{"compound": "CuBe3", "space_group": "P-4m2", "system": "(210) surface", "method": "DFT-r2SCAN", "E_surf [J m⁻²]": 2.47}
{"compound": "Ba9Pd6O2", "space_group": "P-62m", "system": "(11-20) surface", "method": "DFT-r2SCAN", "E_surf [J m⁻²]": 0.39}
{"compound": "kesterite Ag₂ZnSiSe₄(211) slab", "method": "r2SCAN+rVV10", "E_surf [J m⁻²]": 0.52}
{"compound": "orthorhombic U₃Rh₄P₄(121) slab", "space_group": "#71", "method": "DFT-r2SCAN", "E_surf [J m⁻²]": 1.31}